Computed values

When the aqueous oxidation of the Si-H bond of Si(OSiH3)(SiH3)2-H (a cluster model of silicon's native oxide) by H2O2 with F⁻ (3 further explicit waters, etchant at 1 mol/L, its parts already together, multistep oxidation) is calculated with r2SCAN-D4/SMD//B3LYP-D4 (remark: this method missed its lab check), the Gibbs energy of the reactant complex relative to the separated reactants (25 °C) is 27.7 kJ/mol, the Gibbs energy of the first transition state relative to the separated reactants (Si-O forms and 2 H transfers, 25 °C) is 44.0 kJ/mol, the Gibbs energy of the intermediate relative to the separated reactants (adduct, 25 °C) is 44.6 kJ/mol, the Gibbs energy of the second transition state relative to the separated reactants (H-O forms, Si-H breaks, O-O breaks and H transfer, 25 °C) is 49.8 kJ/mol and the Gibbs energy of the product complex relative to the separated reactants (25 °C) is -417.1 kJ/mol. We ran ωB97M-V/C-PCM//B3LYP-D4 on the aqueous cleavage of the Si-Cl bond of Si(SiH3)3-Cl (a cluster model of silicon after a halogen's etch) by acid hydrolysis with H3O⁺ (no further explicit waters, etchant at 1 mol/L, direct path with no adduct) (remark: this method missed its lab check; with so few waters the separated reactants lie too high, so the etchant seems too reactive) and found that its Gibbs energy of the reactant complex relative to the separated reactants (25 °C) is 35.8 kJ/mol, its Gibbs energy of the transition state relative to the separated reactants (Si-O forms, Si-Cl breaks and H transfer, 25 °C) is 170.3 kJ/mol and its Gibbs energy of the product complex relative to the separated reactants (25 °C) is 43.5 kJ/mol. We ran LC-ωPBE-D3(BJ)/SMD//B3LYP-D4 on the aqueous cleavage of the Si-O bond of Si(OH)F2-OSi(OH)3 (a cluster model of SiO2) by HF with H3PO4 (3 further explicit waters, etchant at 1 mol/L, its parts already together, associative path) (remark: this method missed its lab check) and found that its Gibbs energy of the reactant complex relative to the separated reactants (25 °C) is 12.7 kJ/mol, its Gibbs energy of the first transition state relative to the separated reactants (Si-F forms and H transfer, 25 °C) is 35.2 kJ/mol, its Gibbs energy of the first intermediate relative to the separated reactants (adduct, 25 °C) is 2.1 kJ/mol, its Gibbs energy of the second intermediate relative to the separated reactants (adduct, 25 °C) is 39.1 kJ/mol, its Gibbs energy of the third transition state relative to the separated reactants (Si-O breaks, 25 °C) is 41.5 kJ/mol and its Gibbs energy of the product complex relative to the separated reactants (25 °C) is 36.3 kJ/mol. We ran r2SCAN-D4/SMD//B3LYP-D4 on the aqueous oxidation of the Ge-Ge bond of GeH(OH)2-GeH3 (a cluster model of germanium) by H2O2 with HCl (3 further explicit waters, etchant at 1 mol/L, its parts already together, multistep oxidation) (remark: this method missed its lab check) and found that its Gibbs energy of the reactant complex relative to the separated reactants (25 °C) is 4.0 kJ/mol, its Gibbs energy of the first transition state relative to the separated reactants (Ge-O forms and 2 H transfers, 25 °C) is 57.2 kJ/mol, its Gibbs energy of the intermediate relative to the separated reactants (adduct, 25 °C) is 33.1 kJ/mol, its Gibbs energy of the second transition state relative to the separated reactants (Ge-O forms, Ge-Ge breaks, O-O breaks and H transfer, 25 °C) is 73.2 kJ/mol and its Gibbs energy of the product complex relative to the separated reactants (25 °C) is -373.2 kJ/mol. We ran ωB97M-V/SMD//B3LYP-D4 on the SiF$_{3}$-C$_{2}$H$_{5}$ cluster (modelling a low-k film, as deposited or after a plasma) undergoing Si-C bond cleavage by F⁻ in water (3 further explicit waters, etchant at 1 mol/L, associative path) (remark: this method missed its lab check) and found that its Gibbs energy of the reactant complex relative to the separated reactants (25 °C) is 35.5 kJ/mol, its Gibbs energy of the first transition state relative to the separated reactants (Si-F forms and Si-O forms, 25 °C) is 87.0 kJ/mol, its Gibbs energy of the intermediate relative to the separated reactants (adduct, 25 °C) is 20.8 kJ/mol, its Gibbs energy of the second transition state relative to the separated reactants (Si-C breaks and H transfer, 25 °C) is 122.7 kJ/mol and its Gibbs energy of the product complex relative to the separated reactants (25 °C) is -109.8 kJ/mol. We ran PBE0-D3(BJ)/SMD//B3LYP-D4 on the Cd-Te bond-breaking step in wet etching of CdTe (modeled by the Cd(OH)(H$_{2}$O)$_{2}$-TeH cluster) by liquid water (3 further explicit waters, in pure water, hydrolysis) (remark: this method missed its lab check; a structure keeps a stray imaginary mode; includes the metal's uptake of water; the metal may hold too few waters) and found that its Gibbs energy of the reactant complex relative to the separated reactants (25 °C) is -11.7 kJ/mol, its Gibbs energy of the transition state relative to the separated reactants (Cd-Te breaks, 25 °C) is 55.8 kJ/mol and its Gibbs energy of the product complex relative to the separated reactants (25 °C) is 52.5 kJ/mol. We ran PBE0-D3(BJ)/SMD//B3LYP-D4 on the aqueous cleavage of the Si-O bond of SiF-O at a corner of the cube Si8O12, whose other corners bear H (a cluster model of SiO2) by OH⁻ (3 further explicit waters, etchant at 1 mol/L, associative path) (remark: this method missed its lab check) and found that its Gibbs energy of the reactant complex relative to the separated reactants (25 °C) is 39.0 kJ/mol, its Gibbs energy of the first transition state relative to the separated reactants (Si-O forms, 25 °C) is 59.2 kJ/mol, its Gibbs energy of the intermediate relative to the separated reactants (adduct, 25 °C) is -21.3 kJ/mol, its Gibbs energy of the second transition state relative to the separated reactants (Si-O breaks, 25 °C) is 14.1 kJ/mol and its Gibbs energy of the product complex relative to the separated reactants (25 °C) is -33.7 kJ/mol. When aqueous-phase Si–N bond breaking by H$_{3}$PO$_{4}$ in silicon nitride modeled by the SiF$_{3}$-N(SiH$_{3}$)$_{2}$ cluster (4 further explicit waters, etchant at 1 mol/L, associative path) is calculated with ωB97M-V/C-PCM//B3LYP-D4 (remark: this method missed its lab check), the Gibbs energy of the reactant complex relative to the separated reactants (25 °C) is 25.5 kJ/mol, the Gibbs energy of the first transition state relative to the separated reactants (Si-O forms, 25 °C) is 28.1 kJ/mol, the Gibbs energy of the first intermediate relative to the separated reactants (adduct, 25 °C) is 6.9 kJ/mol, the Gibbs energy of the second transition state relative to the separated reactants (H transfer, 25 °C) is 42.7 kJ/mol, the Gibbs energy of the second intermediate relative to the separated reactants (adduct, 25 °C) is 23.1 kJ/mol and the Gibbs energy of the third transition state relative to the separated reactants (Si-N breaks, 25 °C) is 30.5 kJ/mol.